formula; space group; theory; remark; result; experiment
orthorhombic TaRh; Pmma, No. 51; PBEsol; -; "theoretical density 15.23 g cm⁻³; average nearest-neighbour interatomic distance 2.729 Å; length of lattice vector a 4.562 Å; unit-cell parameter b 2.810 Å; cell length c 4.828 Å; mean distance between the tantalum site and the 12 closest atoms 2.808 Å"; -
LaNiCuSi; P63mc; r2SCAN; -; "theoretical density 6.641 g cm⁻³; average nearest-neighbour interatomic distance 2.512 Å; length of lattice vector a 4.063 Å; cell length c 10.12 Å; mean distance between the lanthanum site and the 14 closest atoms 3.253 Å"; -
Cd2Be2STe3; P3m1; HSE06; -; "theoretical density 5.184 g cm⁻³; average nearest-neighbour interatomic distance 2.519 Å; length of lattice vector a 4.149 Å; cell length c 14.13 Å; mean distance between the beryllium site and the 4 closest atoms 2.470 Å"; -
cubic TiMo₂Cu; F-43m, No. 216; r2SCAN; -; "theoretical density 8.498 g cm⁻³; average nearest-neighbour interatomic distance 2.680 Å; length of lattice vector a 6.189 Å; mean distance between the copper site and the 8 closest atoms 2.680 Å"; -
tetragonal Ba₂AlTaO₆; P4/mmm, No. 123; r2SCAN; -; "theoretical density 7.465 g cm⁻³; average nearest-neighbour interatomic distance 2.134 Å; length of lattice vector a 4.007 Å; cell length c 8.016 Å; mean distance between the barium site and the 12 closest atoms 2.839 Å"; -
tetragonal Y₂Lu₂O; P4/mmm, No. 123; PBEsol; -; "theoretical density 8.116 g cm⁻³; average nearest-neighbour interatomic distance 2.573 Å; length of lattice vector a 4.936 Å; cell length c 4.567 Å; first-shell ⟨d⟩ at the Lu site 3.245 Å"; -
trigonal K₃Ta₂SbO₉; P-3m1, No. 164; r2SCAN; -; "theoretical density 6.545 g cm⁻³; average nearest-neighbour interatomic distance 2.153 Å; length of lattice vector a 5.628 Å; cell length c 6.891 Å; mean distance between the antimony site and the 6 closest atoms 1.987 Å"; -
rhombohedral Li₃LuBr₆; R3, No. 146; r2SCAN; -; "theoretical density 4.381 g cm⁻³; average nearest-neighbour interatomic distance 2.687 Å; length of lattice vector a 6.842 Å; cell length c 18.94 Å; mean distance between the lithium site and the 6 closest atoms 2.769 Å"; -
monoclinic AlSeF; C2/m, No. 12; r²SCAN+D3(BJ); -; "theoretical density 3.603 g cm⁻³; average nearest-neighbour interatomic distance 1.947 Å; unit-cell parameter b 3.723 Å; cell length c 5.246 Å; ∠(a, c) of the conventional cell 112.5 degrees; first-shell ⟨d⟩ at the Al site 1.707 Å"; -
orthorhombic BaZnPt₂O₆; Amm2, No. 38; r2SCAN; doubtful: two programs disagree under PBEsol; "theoretical density 8.918 g cm⁻³; cell length c 10.54 Å; mean distance between the zinc site and the 8 closest atoms 2.563 Å"; -
orthorhombic Sc₃SeTe₂; Immm, No. 71; r2SCAN; -; "theoretical density 5.435 g cm⁻³; average nearest-neighbour interatomic distance 2.761 Å; length of lattice vector a 4.066 Å; unit-cell parameter b 5.695 Å; cell length c 12.38 Å; mean distance between the tellurium site and the 6 closest atoms 2.980 Å"; -
monoclinic CdBr₃; C2, No. 5; PBEsol; -; "theoretical density 4.053 g cm⁻³; average nearest-neighbour interatomic distance 2.577 Å; length of lattice vector a 12.24 Å; unit-cell parameter b 6.216 Å; cell length c 9.144 Å; ∠(a, c) of the conventional cell 123.9 degrees"; -
tetragonal Rh₃CuNi₄; P4/mmm, No. 123; r2SCAN; -; "theoretical density 10.42 g cm⁻³; average nearest-neighbour interatomic distance 2.545 Å; length of lattice vector a 2.610 Å; cell length c 14.19 Å; mean distance between the nickel site and the 8 closest atoms 2.561 Å"; -
Zr2Fe; Cmcm; PBEsol; -; "theoretical density 7.516 g cm⁻³; average nearest-neighbour interatomic distance 2.616 Å; length of lattice vector a 3.222 Å; unit-cell parameter b 13.76 Å; cell length c 4.748 Å; first-shell ⟨d⟩ at the Zr site 3.012 Å"; -
monoclinic HfTiSi₄C₆; Cm, No. 8; r2SCAN; -; "theoretical density 4.884 g cm⁻³; average nearest-neighbour interatomic distance 1.920 Å; length of lattice vector a 5.532 Å; unit-cell parameter b 9.729 Å; cell length c 5.521 Å; ∠(a, c) of the conventional cell 110.0 degrees"; -
monoclinic Ge₃S₂Se; C2/c, No. 15; r2SCAN; -; "theoretical density 4.818 g cm⁻³; average nearest-neighbour interatomic distance 2.620 Å; length of lattice vector a 6.674 Å; unit-cell parameter b 11.76 Å; cell length c 6.732 Å; ∠(a, c) of the conventional cell 109.6 degrees"; -
orthorhombic BaSeBr; Immm, No. 71; r2SCAN; -; "theoretical density 4.433 g cm⁻³; average nearest-neighbour interatomic distance 2.992 Å; length of lattice vector a 4.646 Å; unit-cell parameter b 6.180 Å; cell length c 15.46 Å; first-shell ⟨d⟩ at the Se site 2.404 Å"; -
rhombohedral KBa₂InBr₆; R3, No. 146; r2SCAN; -; "theoretical density 3.533 g cm⁻³; average nearest-neighbour interatomic distance 3.224 Å; length of lattice vector a 8.354 Å; cell length c 21.18 Å; mean distance between the barium site and the 6 closest atoms 3.226 Å"; -
monoclinic Sr₂CdPAs; P2₁/m, No. 11; HSE06; -; "theoretical density 4.572 g cm⁻³; average nearest-neighbour interatomic distance 2.798 Å; length of lattice vector a 7.089 Å; unit-cell parameter b 4.470 Å; cell length c 9.055 Å; ∠(a, c) of the conventional cell 94.81 degrees"; -
Na2GeBrCl3; Amm2; HSE06; -; "theoretical density 2.701 g cm⁻³; average nearest-neighbour interatomic distance 2.744 Å; length of lattice vector a 3.988 Å; unit-cell parameter b 11.74 Å; cell length c 8.003 Å; mean interatomic distance between bromine and its 4 nearest neighbouring atoms 2.929 Å"; -
hexagonal HfTiCSb; P-6m2, No. 187; r2SCAN; -; "theoretical density 9.260 g cm⁻³; average nearest-neighbour interatomic distance 2.404 Å; length of lattice vector a 3.339 Å; cell length c 13.38 Å; mean distance between the titanium site and the 3 closest atoms 2.207 Å"; -
orthorhombic W₅Al; Cmmm, No. 65; r2SCAN; -; "theoretical density 16.66 g cm⁻³; average nearest-neighbour interatomic distance 2.695 Å; length of lattice vector a 4.474 Å; unit-cell parameter b 9.379 Å; cell length c 4.496 Å; mean distance between the aluminum site and the 14 closest atoms 2.920 Å"; -
tetragonal SbNbO₄; I4₁/a, No. 88; r2SCAN; -; "theoretical density 6.080 g cm⁻³; average nearest-neighbour interatomic distance 1.960 Å; length of lattice vector a 5.241 Å; cell length c 11.08 Å; mean distance between the antimony site and the 8 closest atoms 2.386 Å"; SbNbO4 (stibiocolumbite, Pna21): density = 5.68 g/cm³ (calculated from unit cell, X-ray)
tetragonal Zr₂AuAg; I4/mmm, No. 139; PBEsol; -; "theoretical density 10.73 g cm⁻³; average nearest-neighbour interatomic distance 2.983 Å; length of lattice vector a 4.237 Å; cell length c 8.402 Å; mean distance between the silver site and the 12 closest atoms 2.988 Å"; -
NiRu3; C2/m; r2SCAN; -; "theoretical density 11.66 g cm⁻³; average nearest-neighbour interatomic distance 2.606 Å; length of lattice vector a 8.734 Å; unit-cell parameter b 2.644 Å; cell length c 4.530 Å; ∠(a, c) of the conventional cell 99.82 degrees"; -
monoclinic ordered AlP₀.₈Sb₀.₂; Cm, No. 8; HSE06; -; "theoretical density 2.869 g cm⁻³; average nearest-neighbour interatomic distance 2.396 Å; length of lattice vector a 13.14 Å; unit-cell parameter b 3.965 Å; cell length c 9.716 Å; ∠(a, c) of the conventional cell 119.5 degrees"; -
monoclinic GeO₂; C2/c, No. 15; r2SCAN; -; "theoretical density 4.407 g cm⁻³; average nearest-neighbour interatomic distance 1.732 Å; length of lattice vector a 7.392 Å; unit-cell parameter b 13.13 Å; cell length c 7.360 Å; ∠(a, c) of the conventional cell 118.0 degrees"; GeO2 (amorphous): density = 3.647 g/cm³
cubic PtAu₃Al₈; Pm-3m, No. 221; r2SCAN; -; "theoretical density 7.739 g cm⁻³; average nearest-neighbour interatomic distance 2.560 Å; length of lattice vector a 5.990 Å; mean interatomic distance between gold and its 8 nearest neighbouring atoms 2.612 Å; mean interatomic distance between platinum and its 8 nearest neighbouring atoms 2.542 Å"; -
Mg3SSe2; P3m1; r2SCAN; -; "theoretical density 2.905 g cm⁻³; average nearest-neighbour interatomic distance 2.513 Å; length of lattice vector a 4.157 Å; cell length c 20.09 Å; mean distance between the magnesium site and the 4 closest atoms 2.535 Å"; -
Hf3NbSn2; Amm2; r2SCAN; -; "theoretical density 11.43 g cm⁻³; average nearest-neighbour interatomic distance 3.004 Å; length of lattice vector a 5.163 Å; unit-cell parameter b 5.169 Å; cell length c 9.427 Å; mean interatomic distance between niobium and its 14 nearest neighbouring atoms 3.218 Å"; -
monoclinic Ge₃S₂BrCl; Cm, No. 8; PBEsol; -; "theoretical density 3.933 g cm⁻³; average nearest-neighbour interatomic distance 2.518 Å; length of lattice vector a 12.56 Å; unit-cell parameter b 3.828 Å; cell length c 7.068 Å; ∠(a, c) of the conventional cell 99.24 degrees"; -
trigonal TaV₂Pd₉; P-3m1, No. 164; r2SCAN; -; "theoretical density 11.55 g cm⁻³; average nearest-neighbour interatomic distance 2.748 Å; length of lattice vector a 5.523 Å; cell length c 6.752 Å; mean interatomic distance between vanadium and its 12 nearest neighbouring atoms 2.763 Å; mean interatomic distance between tantalum and its 12 nearest neighbouring atoms 2.754 Å"; -